{"formula": "Cmcm YSi(010) on Pmn21 Cu2CdSiS4(010)", "xc": "r2SCAN+rVV10", "closest atomic contact across the interface [Å]": 2.26, "interface dipole [eV]": -1.64}
{"formula": "SnO(001) with a Cr2AlC(0001) overlayer", "xc": "r2SCAN+rVV10", "closest atomic contact across the interface [Å]": 2.51, "interface dipole [eV]": 0.703}
{"formula": "InGaSb2(100) [zincblende (110)] with a Pt2Si(112) overlayer", "xc": "r2SCAN+rVV10", "closest atomic contact across the interface [Å]": 2.61, "interface dipole [eV]": 1.26}
{"formula": "InGaSb2(100) [zincblende (110)] with a CaAg(001) overlayer", "xc": "r2SCAN+rVV10", "closest atomic contact across the interface [Å]": 2.76, "interface dipole [eV]": -1.13}
{"formula": "Ba3V2O8(01-12) with an Al(110) overlayer, lattice match 3", "xc": "r2SCAN+rVV10", "closest atomic contact across the interface [Å]": 1.83, "interface dipole [eV]": 2.24}
{"formula": "Ga2Te5(101) with an Ir(110) overlayer", "xc": "r2SCAN+rVV10", "closest atomic contact across the interface [Å]": 2.52, "interface dipole [eV]": 0.0968}
{"formula": "WS2(0001) with a NdTe(100) overlayer", "xc": "r2SCAN+rVV10", "closest atomic contact across the interface [Å]": 2.89, "interface dipole [eV]": -1.48}
{"formula": "Si(111) with an YTaO4(010) overlayer", "xc": "r2SCAN+rVV10", "closest atomic contact across the interface [Å]": 1.71}